Computed values

[MACE-MPA-0 (machine-learned potential)] W₅Mo₂N₇ (P6̄m2, #187): volume = 9.9 Å³/atom
[DFT (PBEsol)] Pb₅Sb (R32, #155): density = 10.91 g/cm³, mean distance to the nearest neighbour = 3.438 Å, lattice constant a = 5.967 Å, lattice constant c = 17.14 Å, mean distance from the Pb site to its 12 nearest neighbours = 3.464 Å
[SevenNet-0 (machine-learned potential)] HfZrSO (P3m1, #156): volume = 14.9 Å³/atom
[LDA (VWN)] CuPt-ordered InGaP₂ (R3m, #160): theoretical smallest direct gap = 0.541 eV; vs experiment: band gap 1.8 eV (CuPt-ordered, 298 K, spontaneously ordered sample, approximate value)
[DFT (PBEsol)] Al₄PAs₃ (Pmm2, #25), +3% (001) biaxial strain (remark: doubtful): mean electronic relative permittivity = 9.466, long-wavelength refractive index (mean over directions) = 3.077
[SevenNet-0 (machine-learned potential)] Si3CGe2 (P3m1): volume = 17.2 Å³/atom
[DFT (PBEsol)] LaPt5 (P6/mmm), +0.8% uniaxial strain along [1-100] (remark: doubtful): density of states within about 0.2 eV of the Fermi level = 0.726 states/eV per atom
[PET-OMat-S (machine-learned potential)] AgInSn (Amm2) (remark: doubtful: it relaxed to a cell whose proportions differ from the given one's by over 8%; without LO-TO splitting): highest zone-center phonon frequency = 121 cm-1
[DFT (PBEsol)] awaruite (Ni₃Fe): net magnetic moment = 1.17 μB/atom; vs experiment: saturation moment per atom 1.2 μB (Cu3Au type, 0 K, ordered state)
[MACE-MPA-0 (machine-learned potential)] Lu₂GaScO₆ (P6̄m2, #187): formation energy = -3.34 eV/atom
[r2SCAN meta-GGA] Ru4GeSi3 (R3), +3.6% biaxial strain in the (11-20) plane: energy relative to the unstrained cell = 40.76 meV/atom, mean in-plane stress, positive in tension = 12.82 GPa
[rSCAN] MnZn (Pm3̄m, #221): net magnetic moment = 1.86 μB/atom
[LAK] SrSnTi2O6 (P4/mmm) (remark: doubtful: it includes the strain energy of another functional's geometry): formation energy = -2.96 eV/atom
[DFT (PBE)] LaIrSi₃ (I4mm, #107): density of states within about 0.2 eV of the Fermi level = 0.332 states/eV per atom
[DFT (PBE)] CuO (P4₂/mmc, #131): density of states within about 0.2 eV of the Fermi level = 0.563 states/eV per atom, mean Fermi velocity = 2.916 10⁵ m/s
[WC] α-Sr3P2O8 (R-3m), +2% uniaxial strain along [11-20], other dimensions held: mean electron effective mass = 0.43 m_e